Computed values

r2SCAN+U run on VPO4·2H2O (P21/c) finished: K/G = 1.93, v_l = 6.68 km s⁻¹, transverse acoustic velocity = 3.70 km s⁻¹, average sound speed v_avg = 4.12 km s⁻¹, Debye temperature T_D = 581 K, κ_ph,min = 1.8 W m⁻¹ K⁻¹
r2SCAN+rVV10 run on tetragonal ordered Ba0.75Ca0.25S (P4/mmm) finished: K/G = 1.72, v_l = 4.68 km s⁻¹, transverse acoustic velocity = 2.68 km s⁻¹, average sound speed v_avg = 2.97 km s⁻¹, Debye temperature T_D = 283 K, κ_ph,min = 0.57 W m⁻¹ K⁻¹
r²SCAN run on NbPd (P4/mmm) (remark: metallic, and in good metals electrons carry most of the heat) finished: K/G = 2.84, v_l = 5.41 km s⁻¹, transverse acoustic velocity = 2.65 km s⁻¹, average sound speed v_avg = 2.97 km s⁻¹, Debye temperature T_D = 351 K, κ_ph,min = 0.93 W m⁻¹ K⁻¹
r2SCAN+rVV10 run on cubic La6Ga2ON (Fm-3m) (remark: metallic, and in good metals electrons carry most of the heat) finished: K/G = 1.69, v_l = 4.46 km s⁻¹, transverse acoustic velocity = 2.57 km s⁻¹, average sound speed v_avg = 2.85 km s⁻¹, Debye temperature T_D = 289 K, κ_ph,min = 0.62 W m⁻¹ K⁻¹